Relaxed structures from a DFT study of these cases:
- MoCl5 adsorbed on a full inhibitor layer of acetone (bound by acetone → C3H5O* + ½ H2; 3.4 per nm²) on bare TiN(100)
- the reaction MoCl5 → MoCl4* + Cl* at a full inhibitor layer of acetone (bound by acetone → C3H5O* + ½ H2; 3.4 per nm²) on bare TiN(100)
- MoCl5 adsorbed on a full inhibitor layer of acetone (bound by acetone → C3H5O* + ½ H2; 3.4 per nm²), less one molecule per cell, on bare TiN(100)
- the reaction MoCl5 → MoCl4* + Cl* at a full inhibitor layer of acetone (bound by acetone → C3H5O* + ½ H2; 3.4 per nm²), less one molecule per cell, on bare TiN(100)

They can include metastable forms and reference structures, such as a clean host or a free molecule. Learned potentials proposed many of the starting structures, and made any amorphous part.

A slab (C15Cl5H25MoN80O5Ti80, net moment 1 μB), relaxed in r2SCAN+rVV10 with the first 80 atoms held:
211
Lattice="13.3585 0 0 0 13.3585 0 0 0 27.5" pbc="T T F"
N 0 0 6
N 6.679 0 6
Ti 4.676 0.668 6
Ti 11.355 0.668 6
N 2.672 1.336 6
N 9.351 1.336 6
Ti 0.668 2.004 6
Ti 7.347 2.004 6
N 5.343 2.672 6
N 12.023 2.672 6
Ti 3.34 3.34 6
Ti 10.019 3.34 6
N 1.336 4.008 6
N 8.015 4.008 6
Ti 6.011 4.676 6
Ti 12.691 4.676 6
N 4.008 5.343 6
N 10.687 5.343 6
Ti 2.004 6.011 6
Ti 8.683 6.011 6
N 0 6.679 6
N 6.679 6.679 6
Ti 4.676 7.347 6
Ti 11.355 7.347 6
N 2.672 8.015 6
N 9.351 8.015 6
Ti 0.668 8.683 6
Ti 7.347 8.683 6
N 5.343 9.351 6
N 12.023 9.351 6
Ti 3.34 10.019 6
Ti 10.019 10.019 6
N 1.336 10.687 6
N 8.015 10.687 6
Ti 6.011 11.355 6
Ti 12.691 11.355 6
N 4.008 12.023 6
N 10.687 12.023 6
Ti 2.004 12.691 6
Ti 8.683 12.691 6
Ti 0 0 8.112
Ti 6.679 0 8.112
N 4.676 0.668 8.112
N 11.355 0.668 8.112
Ti 2.672 1.336 8.112
Ti 9.351 1.336 8.112
N 0.668 2.004 8.112
N 7.347 2.004 8.112
Ti 5.343 2.672 8.112
Ti 12.023 2.672 8.112
N 3.34 3.34 8.112
N 10.019 3.34 8.112
Ti 1.336 4.008 8.112
Ti 8.015 4.008 8.112
N 6.011 4.676 8.112
N 12.691 4.676 8.112
Ti 4.008 5.343 8.112
Ti 10.687 5.343 8.112
N 2.004 6.011 8.112
N 8.683 6.011 8.112
Ti 0 6.679 8.112
Ti 6.679 6.679 8.112
N 4.676 7.347 8.112
N 11.355 7.347 8.112
Ti 2.672 8.015 8.112
Ti 9.351 8.015 8.112
N 0.668 8.683 8.112
N 7.347 8.683 8.112
Ti 5.343 9.351 8.112
Ti 12.023 9.351 8.112
N 3.34 10.019 8.112
N 10.019 10.019 8.112
Ti 1.336 10.687 8.112
Ti 8.015 10.687 8.112
N 6.011 11.355 8.112
N 12.691 11.355 8.112
Ti 4.008 12.023 8.112
Ti 10.687 12.023 8.112
N 2.004 12.691 8.112
N 8.683 12.691 8.112
N 6.674 0.005 10.233
Ti 4.641 0.658 10.213
Ti 11.353 0.7 10.221
Ti 0.676 1.976 10.235
Ti 7.37 2.022 10.216
N 5.342 2.67 10.23
Ti 10.015 3.331 10.232
Ti 3.339 3.357 10.226
N 1.334 4.006 10.241
Ti 6.011 4.678 10.225
Ti 12.687 4.667 10.221
N 10.688 5.342 10.244
Ti 2.009 6.026 10.235
Ti 8.685 6.007 10.228
N 6.676 6.685 10.235
Ti 4.645 7.332 10.223
Ti 11.359 7.349 10.235
N 9.354 8.006 10.248
Ti 0.692 8.67 10.224
Ti 7.37 8.696 10.22
N 5.334 9.348 10.242
N 12.025 9.355 10.242
Ti 3.309 10.037 10.243
Ti 9.986 10.006 10.217
Ti 6.021 11.346 10.233
Ti 12.725 11.366 10.228
N 10.693 12.023 10.232
Ti 2.006 12.687 10.243
Ti 8.68 12.686 10.226
N 13.354 0 10.257
N 2.669 1.338 10.275
N 9.349 1.333 10.252
N 12.028 2.675 10.269
N 8.016 4.013 10.27
N 4.008 5.342 10.251
N 13.357 6.676 10.261
N 2.674 8.021 10.263
N 1.334 10.687 10.27
N 8.01 10.691 10.269
N 4.01 12.017 10.259
Ti 5.343 2.68 12.213
Ti 1.337 4.006 12.226
Ti 10.685 5.349 12.235
Ti 6.687 6.668 12.216
Ti 12.039 9.347 12.229
Ti 5.341 9.355 12.229
Ti 10.666 12.014 12.204
Ti 6.69 13.342 12.21
Ti 13.357 0 12.347
N 4.704 0.683 12.267
N 11.325 0.663 12.28
Ti 9.351 1.358 12.34
N 0.695 2.005 12.324
N 7.319 1.991 12.292
N 3.34 3.35 12.348
N 10.037 3.35 12.323
N 12.688 4.67 12.32
N 1.997 5.996 12.313
N 8.68 6.015 12.345
N 4.686 7.355 12.289
Ti 9.365 8.032 12.346
N 0.662 8.671 12.298
N 7.324 8.67 12.302
N 10.043 10.026 12.294
N 12.658 11.36 12.316
N 1.991 12.685 12.324
N 6.013 4.679 12.368
Ti 4.018 5.358 12.42
Ti 13.357 6.678 12.386
N 11.348 7.355 12.357
Ti 2.66 8.012 12.39
N 3.347 10.023 12.361
N 6.019 11.354 12.377
Ti 4.019 12.029 12.351
N 8.68 12.694 12.352
Ti 2.682 1.34 12.471
Ti 12.017 2.677 12.466
Ti 7.992 4.013 12.461
Ti 1.322 10.68 12.461
Ti 7.996 10.685 12.464
O 3.013 1.131 14.372
O 12.196 2.43 14.359
O 8.126 3.78 14.387
O 8.247 10.419 14.405
H 8.083 1.134 14.527
O 2.811 7.787 14.483
H 5.723 8.027 14.458
H 11.878 13.164 14.458
H 2.886 5.224 14.715
C 3.897 5.671 14.698
H 8.073 7.782 14.694
Cl 1.075 10.544 14.747
H 3.03 11.852 14.678
C 12.831 0.192 14.794
C 9.001 1.625 14.827
H 5.438 1.964 14.848
Cl -0.001 6.677 14.826
C 9.058 8.222 14.784
C 9.166 9.598 14.84
C 3.974 12.376 14.806
C 3.969 0.389 14.87
H 10.661 11.143 14.871
C 12.963 1.549 14.958
C 8.987 2.996 14.984
C 3.88 7.094 15.04
H 10.567 4.413 15.243
H 1.231 2.88 15.319
H 4.596 5.092 15.301
H 9.822 7.63 15.272
H 4.772 11.842 15.309
H 9.699 1.047 15.419
C 5.108 7.876 15.358
C 10.388 10.239 15.424
H 0.099 12.888 15.373
C 5.083 1.159 15.507
H 11.242 9.562 15.478
H 5.923 0.526 15.792
C 9.969 3.72 15.845
H 4.846 8.854 15.764
C 0.632 2.138 15.851
H 5.719 7.356 16.094
H 1.284 1.387 16.288
Mo 2.2 6.959 16.26
H 4.699 1.657 16.401
H 10.644 3.051 16.37
H 10.153 10.561 16.444
H 0.112 2.684 16.642
H 9.407 4.323 16.562
Cl 1.434 5.002 17.182
Cl 1.026 8.575 17.351
Cl 3.769 7.068 17.987
